DFT results

| compound | case | functional | remark | initial-state In 1s binding-energy shift (relative to its element's mean in the defect-free film) [eV] | initial-state In 1s binding-energy shift (relative to the same atom without the defect) [eV] |
|---|---|---|---|---|---|
| amorphous In-Ga-Zn oxide (In:Ga:Zn = 3:1:1) | In atom (bonded to 4 O; to 5 O without the defect; 2.33 Å from the defect) at an O vacancy (charge 0; the missing O was bonded to 4 In; nearest metals In at 1.9 Å, In at 2.3 Å, In at 2.6 Å, In at 2.6 Å and In at 2.8 Å) | DFT (r2SCAN) | not checked against measurements; a learned potential made the glass; it may ionize in a larger cell; with the core hole its sign may differ | -0.04 | 0.40 |
| amorphous In-Ga oxide (In:Ga = 1:1) | In atom (bonded to 5 O; 3.07 Å from the defect) (the lower in shift of 2 such) at interstitial H (charge -1; as H on metal; nearest metals Ga at 1.7 Å, Ga at 2.0 Å, In at 3.1 Å, In at 3.1 Å and In at 3.3 Å) | DFT (r2SCAN) | not checked against measurements; a learned potential made the glass; usually not the lowest form at this charge; without the cell's charged background, about 0.2 eV higher per unit of positive charge; with the core hole its sign may differ | -0.03 | 0.08 |